Simulation summary

Within r2SCAN+rVV10, an antiparallel bilayer of BN in Ab Cb stacking (sites lettered from the bottom, anions in capitals) (remark: not checked against measurements) is found to have an energy relative to Ab Ba stacking of 3.91 meV per unit cell.